Calculated properties

Compound	Space group	Method	Remark	Bulk modulus divided by modulus of rigidity	Longitudinal speed of sound [km s⁻¹]	Speed of sound (transverse waves) [km s⁻¹]	v_m [km s⁻¹]	θ_Debye [K]	Glass limit of κ_lat [W/m·K]
hexagonal La₂O₂Se	P6₃/mmc	DFT-r2SCAN	-	2.04	5.12	2.79	3.11	336	0.78
LaMgZn	P-62m	DFT-r2SCAN	metallic, and in good metals electrons carry most of the heat	2.08	3.83	2.07	2.32	235	0.52
orthorhombic Ba₃NbF₁₀	Cmcm	DFT-r2SCAN	-	2.39	4.47	2.32	2.59	308	0.81
monoclinic Cu₃Sn(PO₄)₄	Pm	DFT-r2SCAN	-	1.63	4.67	2.71	3.01	387	1.0
triclinic C₁₆H₃₀CrO₄P₂	P1̄	r2SCAN+rVV10	-	1.94	3.68	2.03	2.26	326	1.0
hexagonal BaIr₂Ga₉	P6/mmm	DFT-r2SCAN	metallic, and in good metals electrons carry most of the heat	1.79	4.33	2.45	2.72	303	0.72
C9H12ClN	P-1	r2SCAN+rVV10	-	2.62	3.83	1.93	2.16	304	0.95
hexagonal InAl₁₁O₁₇	P6₃/mmc	DFT-r2SCAN	-	2.01	8.79	4.80	5.36	724	2.1
tetragonal CuIn₃P₂Te₂	P4̄m2	r2SCAN+rVV10	-	2.26	4.21	2.22	2.48	244	0.53
orthorhombic SrLaPd₂Ge₄	Amm2	DFT-r2SCAN	metallic, and in good metals electrons carry most of the heat	2.37	4.32	2.24	2.51	269	0.63
rhombohedral Hf₂S₃	R3̄	DFT-r2SCAN	metallic, and in good metals electrons carry most of the heat	1.61	4.66	2.72	3.01	329	0.75
tetragonal TiFeZn	I4mm	DFT-r2SCAN	metallic, and in good metals electrons carry most of the heat	3.82	4.82	2.12	2.40	296	0.87
CrPd6Au5	P2/m	DFT-r2SCAN	metallic, and in good metals electrons carry most of the heat	4.36	3.86	1.62	1.83	216	0.62
hexagonal YNiGa	P6₃/mmc	DFT-r2SCAN	metallic, and in good metals electrons carry most of the heat	3.03	4.56	2.18	2.46	277	0.71
rhombohedral Zn₃GaCr₈S₁₆	R3m	DFT-r2SCAN	metallic, and in good metals electrons carry most of the heat	1.97	6.13	3.38	3.76	429	1.0
orthorhombic GdZn₂	Imma	DFT-r2SCAN	metallic, and in good metals electrons carry most of the heat	2.19	3.64	1.94	2.17	238	0.57